Formula, Case, Theory, Result
gaseous W(CO)2(NH3), name: amminedicarbonyltungsten, ωB97X-D3(BJ), zero-point vibrational energy (ZPVE) 1.484 eV
gaseous SH(OMe), name: hydrido(methoxo)sulfur, ωB97X-D3(BJ), zero-point vibrational energy (ZPVE) 1.400 eV; lowest vibrational frequency in the harmonic approximation 191 1/cm; highest harmonic frequency 3154 1/cm